Compound; System; Theory; Remark; ¹⁷O QCC (C_Q) [MHz]
amorphous InGaZnO4; O atom (bonded to 2 In, 1 Ga and 1 Zn at 1.85 to 2.13 Å), defect-free, quenched sample 6; LAK on r2SCAN geometries; "such values missed their lab check; a learned potential made the glass"; 1.36